scandium(III) sulfide (001) on top of InGaSb2(100) [zincblende (110)] | r²SCAN+rVV10 | work of separation: 0.38 J/m² | shortest distance across: 2.68 Å | interface dipole: -0.02 eV
I41/amd YSi2(001) on Cmcm InPO4(010) | r²SCAN+rVV10 (remark: this method failed a lab check: work of separation) | work of separation: 1.57 J/m²
amorphous Si0.8Tm0.2O1.9 on Si | r²SCAN with hybrid band edges (remark: a learned potential made the glass; this method failed its lab check; 4f levels left out) | electron barrier: 2.636 eV | hole barrier: 4.652 eV
IrNb on amorphous SiO2 | r2SCAN (remark: a learned potential made the glass) | effective work function: 3.990 eV | work function of the parted electrode: 3.985 eV
MoTeSe on PtTeSe | HSE06 with r²SCAN's spin-orbit shift | calculated lower sheet's gap: 1.131 eV | calculated upper sheet's gap: 1.592 eV
LaZn on SiGe(110) | r2SCAN | interface energy: -0.89 J/m²
Ca3AsN(100)/tetragonal barium titanate (110) heterointerface | r²SCAN+rVV10 with HSE06 band edges | valence offset (film less substrate): 3.06 eV | conduction offset (film less substrate): 1.40 eV
Pnma Sb2S3(100) on F-43m YNiSb(110) | r²SCAN+rVV10 | work of separation: 1.35 J/m² | shortest distance across: 2.16 Å | interface dipole: 1.12 eV
Nb3Si2(100) on a MgMoN2(0001) substrate | r²SCAN+rVV10 with HSE06 band edges (remark: this method failed a lab check: a barrier's change between two metals on one substrate) | electron barrier: 1.09 eV | hole barrier: 0.19 eV
ScPt(110) on top of lutetium monosulfide (100) | r²SCAN+rVV10 | work of separation: 1.51 J/m² | shortest distance across: 2.72 Å | contact potential: 1.26 eV
β-Ga0.75Al1.25O3–β-AlGa0.75In0.25O3 heterointerface, coherently strained to (−201)-oriented β-AlGa0.75In0.25O3 | a dielectric-dependent hybrid with spin–orbit coupling (remark: this method failed a lab check: barrier for holes) | hole barrier from the first layer into the second: -0.259 eV
titanium disilicide contact to cadmium selenide (000-1) | r2SCAN | interface energy: 0.76 J/m²
substitutional Ge at the SiO2/Si(111) interface, Si site, abrupt interface model, at a coverage of 1.95 × 10¹⁴ atoms cm⁻² | HSE06 (remark: an idealized interface; this method failed its lab check) | segregation energy (from the interior of Si): -0.08 eV | potential step from the dopant (rise of SiO2's bands against Si's): -0.03 eV
TiAl(101) on MgB2(10−11) (aluminium diboride structure) | r²SCAN+rVV10 | spacing: 1.78 Å
Al3Si on amorphous HfO2 | r2SCAN (remark: a learned potential made the glass) | work function of the parted electrode: 4.164 eV | unrelaxed work of separation: 2.277 J/m²
Al on ZnS(001) | r2SCAN | interface energy: 0.22 J/m²
GaSb0.875As0.125–gallium antimonide heterointerface, coherently strained to (001)-oriented GaSb0.875As0.125 | HSE06 with spin–orbit coupling | electron barrier from the first layer into the second: 0.171 eV | hole barrier from the first layer into the second: -0.100 eV | calculated first layer's gap: 0.570 eV | calculated second layer's gap: 0.640 eV
CuZn(110) bonded to anatase-type titanium dioxide (101) | r²SCAN+rVV10 | spacing: 1.96 Å
niobium phosphide (101) on a CuPN2(110) substrate | r²SCAN+rVV10 with HSE06 band edges (remark: this method failed a lab check: a barrier's change between two metals on one substrate) | electron barrier: 1.97 eV | hole barrier: 1.32 eV
Ir2Si on Si(001), with segregated Sb | r2SCAN | interface energy: 0.07 J/m²
calcium contact to aluminum nitride (000-1) | r2SCAN | interface energy: 1.24 J/m²
interstitial H at the SiO2/Si(001) interface, graded model, at a coverage of 1.69 × 10¹⁴ atoms cm⁻² | r2SCAN (remark: another sort of site lies lower; a lone dopant may differ; an idealized interface; this method failed its lab check) | segregation energy (from the interior of Si): -0.40 eV | potential step from the dopant (rise of SiO2's bands against Si's): -0.28 eV
ScAg4 on Si(111) | r²SCAN with HSE06 band edges (remark: this method failed its lab check) | electron barrier: 0.19 eV | hole barrier: 0.93 eV
palladium ditelluride (0001) on top of copper dialuminide (110) | r²SCAN+rVV10 | work of separation: 1.14 J/m² | shortest distance across: 2.64 Å | contact potential: 0.48 eV
gadolinium indate (10-10) on top of magnesium germanium phosphide (001) | r²SCAN+rVV10 | work of separation: 1.27 J/m² | shortest distance across: 1.61 Å | interface dipole: -1.69 eV
Ir2Si(001) on top of calcium fluoride (110) | r²SCAN+rVV10 | shortest distance across: 2.34 Å | interface dipole: 1.56 eV
dirhodium phosphide (110) on a silver iodide (110) substrate | r²SCAN+rVV10 with HSE06 band edges (remark: this method failed a lab check: a barrier's change between two metals on one substrate) | electron barrier: 1.06 eV | hole barrier: 1.21 eV
In0.5625Ga0.4375As0.5Sb0.5/In0.5625Ga0.4375As0.75Sb0.25 on InAs(001) | HSE06 with spin–orbit coupling | electron barrier from the first layer into the second: -0.209 eV | hole barrier from the first layer into the second: 0.104 eV | calculated first layer's gap: 0.300 eV | calculated second layer's gap: 0.194 eV
gold(001) bonded to vanadium disilicide (0001) | r²SCAN+rVV10 | work of separation: 2.64 J/m² | work of adhesion (at most twice the metal's surface energy): 2.64 J/m² | spacing: 2.07 Å
N in place of Si at the interface of Ti5Si3(0001) on Si(111), 1.95×10¹⁴ per cm² | HSE06 (remark: another sort of site lies lower; the contact is strongly strained; the reference site may not be converged; a lone dopant may differ; an idealized interface; the same calculation in r2SCAN failed its lab check) | segregation energy (from the interior of Si): -4.18 eV | segregation energy (from the interior of Ti5Si3): -4.00 eV | partition energy (inside Ti5Si3 less inside Si): -0.19 eV
SrTl(111) on top of NbIr3(111) | r²SCAN+rVV10 | work of separation: 2.93 J/m² | shortest distance across: 2.80 Å | contact potential: -1.68 eV
monolayer HfSe2 on Ti(0001) | r²SCAN+rVV10 | unrelaxed work of separation: 2.529 J/m² | spacing: 2.073 Å | work function of the contact: 4.745 eV | change of vacuum level on adding the sheet: 0.045 eV